Calculated properties

| formula | space group | system | functional | electron work function [eV] |
|---|---|---|---|---|
| hexagonal Ca1 In1 Zn1 | P-62m, #189 | (10-10) surface, 12.6 Å thick | vdW-DF2 | 3.43 |
| F6 Rb1 Te1 | - | (11-20) film, thickness: approx. 8 Å, indexing: ordered cell, substitution: Br for outermost F | SOGGA | 6.75 |